Sc2Ni9Zn (P4/mmm) | r2SCAN + SOC | m_L(Sc) with spins along the c direction: -0.002 μ_B | scandium orbital moment m_orb for S ∥ a: -0.002 μ_B
Pt₆Co₅V (Immm) | DFT-r2SCAN | electric field gradient (EFG) V_zz at vanadium nuclei: -0.38 ×10²¹ V/m² | electric field gradient asymmetry η at the vanadium nucleus: 0.91 | size of the V NMR quadrupolar coupling C_Q: 0.472 MHz | frequency of the uppermost V NQR line: 0.092 MHz